a (10-10)-oriented hexagonal Sn3Ni2RhSc3 surface (P-62m, #189) (6.3 Å film) was studied in r2SCAN, where its work function Φ equals 3.78 eV.
Ti substituting for I (site 2 of 2) in a sheet of LiInI4O12 (1 in 8) was studied in HSE06 (remark: doubtful), where its ionization potential equals 7.73 eV.
orthorhombic ordered Ba2.5Sr0.5TaN3 (Amm2, #38) was studied in PBEsol (remark: doubtful: the cell and its end members may not have kept one structure), where its mixing enthalpy with respect to Cmcm Sr3TaN3 and Cmcm Ba3TaN3 equals 11.80 meV atom⁻¹.
a (100)-oriented tetragonal Ni4CaSb2 surface (P42/mnm, #136) (7.5 Å film) was studied in HSE06, where its DOS within ~0.2 eV of E_F equals 0.578 states/eV per atom.